compound & space group & case & theory & remark & result & experiment \\
\hline
RbLi2F3 & I4/mmm, tetragonal & - & B3PW91 & - & calculated largest energy gap near the Fermi level 9.803 eV; calculated electronic gap between occupied and empty levels 9.803 eV & - \\
LaYAl2 & P4/mmm & In substituting for Al, 1 in 16 & r²SCAN & - & ΔE_sub -0.33 eV & - \\
MgInVCl6 & P312 & (11-20) surface, 9.5 Å film & PET-OMat-S (machine-learned potential) & - & surface energy 0.14 J/m² & - \\
YAgS2 & Pnma, orthorhombic & neutral missing Y atom (v_Y), supercell size: 32 atoms, reference: pure elements & OFR2 & doubtful: it includes the strain energy of another functional's geometry & formation energy 7.80 eV & - \\
Ca2AuCu & P4/mmm, tetragonal & neutral missing Ca atom (v_Ca), 32 atoms per supercell & r²SCAN & - & DOS within ~0.4 eV of EF 0.609 states/eV per atom & - \\
SnGeSe4 & - & 2D form & PBEsol+SOC & - & DOS within ~0.4 eV of EF 0.234 states/eV per atom & - \\
Sr3Ag8In3 & C2/m, monoclinic & neutral missing In atom (v_In) (next to 4 Ag and 4 In), 28 atoms per supercell & HISS & - & DOS within ~0.4 eV of EF 0.388 states/eV per atom & - \\
LuB2C & Pbam, orthorhombic & - & HISS & - & calculated VBM–CBM gap 0.00 eV & - \\
HgGeSe & P2_1/m, monoclinic & - & HSE & - & calculated VBM–CBM gap 0.00 eV & - \\
SrPd2GaSi & P4/nmm & neutral Si vacancy, 40-atom cell & GGA-PBEsol & - & DOS within ~0.4 eV of EF 0.529 states/eV per atom & - \\
Ti6Ni2N & C2/m, monoclinic & (100)-oriented surface, film thickness 10.1 Å & PET-OMat-S (machine-learned potential) & - & surface energy 2.18 J/m² & - \\
LaAuCu4 & F-43m, cubic & - & r²SCAN+SOC & - & DOS within ~0.4 eV of EF 0.441 states/eV per atom & - \\
YAu4Zn3 & R-3m, rhombohedral & Sc-on-Y substitution (Sc_Y), substituted fraction x = 1/4 & OFR2 & doubtful: it includes the strain energy of another functional's geometry & ΔE_sub 0.59 eV & - \\
ScZr3Ru4 & R-3m, rhombohedral & - & HSE & - & DOS within ~0.4 eV of EF 0.233 states/eV per atom & - \\
Sc3Ni8In & R3m, rhombohedral & Ga-on-In substitution (Ga_In), substituted fraction x = 1/4 & r²SCAN+rVV10 & - & DOS within ~0.4 eV of EF 0.788 states/eV per atom & - \\
Ca3Au4Sn & R-3m, rhombohedral & neutral missing Ca atom (v_Ca) (14-fold site), supercell size: 32 atoms, reference: pure elements & MACE-MPA-0 (machine-learned potential) & - & formation energy 2.13 eV & - \\
MoCo2 & - & (001) surface slab, t_film ≈ 8 Å, surface ∥ parent {0001}_hex & vdW-DF2 & - & calculated VBM–CBM gap 0.00 eV & - \\
Al8P5BiAs2 & Pm, monoclinic & - & HSE & - & ΔE_mix vs. Pm Al8P5As3 and Pm Al8P5Bi3 9.662 meV per atom & - \\
scheelite-type lithium scandium tetrafluoride & - & (001)-oriented surface, film thickness 7.5 Å & GGA-PBEsol & - & valence band maximum below the vacuum level 9.22 eV & - \\
L12 VCo3 & - & Nb-on-Co substitution (Nb_Co), substituted fraction x = 1/24 & LDA & - & DOS within ~0.4 eV of EF 1.099 states/eV per atom & - \\
YHf2N3 & P-3m1, trigonal & (11-20)-oriented surface, film thickness 4.9 Å & HSE & - & work function 3.11 eV & - \\
TiNbMo6 & P4/mmm & neutral Ti vacancy, 32-atom cell & GGA-PBEsol & - & DOS within ~0.4 eV of EF 0.735 states/eV per atom & - \\
PbSn5Se6 & C2/m, monoclinic & (010)-oriented surface, film thickness 12.7 Å & GGA-PBEsol & - & conduction band minimum below the vacuum level 4.16 eV & - \\
HfCoSi & P4/nmm & neutral Si-on-Co antisite, 24-atom cell & HSE & - & DOS within ~0.4 eV of EF 0.364 states/eV per atom & - \\
Au2Ag4InSn3 & Amm2, orthorhombic & - & vdW-DF3-opt2 & doubtful: it includes the strain energy of another functional's geometry & E_form 0.00 eV atom⁻¹ & - \\
Heusler MnCo2Si & Fm-3m, cubic & Na-on-Si substitution (Na_Si), substituted fraction x = 1/8 & r²SCAN & - & ΔE_sub 5.30 eV & - \\
Sc6IrAg5 & Cmmm, orthorhombic & (010)-oriented surface, film thickness 21.4 Å & r²SCAN+D3(BJ)+SOC & - & work function 3.71 eV & - \\
barium hexaboride & Pm-3m, cubic & - & PET-OMat-S (machine-learned potential) & - & E_form -0.40 eV atom⁻¹ & formation enthalpy -79.6 kcal/mol (298 K) \\
Cs3La3Te5S & Cm, monoclinic & - & GGA-PBEsol & - & E_form -1.52 eV atom⁻¹ & - \\
Nb3Rh7 & C2/m, monoclinic & (100)-oriented surface, film thickness 13.7 Å & OFR2 & - & DOS within ~0.2 eV of EF 0.724 states/eV per atom & - \\
CaZr2TeO8 & Cmmm, orthorhombic & - & GGA-PBEsol & - & G_VRH 81.40 GPa; VRH Young's modulus 211.6 GPa; Poisson's ratio νH in the Hill approximation 0.300 & - \\
Ta2NbCN2 & Cm, monoclinic & - & HSE & - & DOS within ~0.4 eV of EF 0.343 states/eV per atom & - \\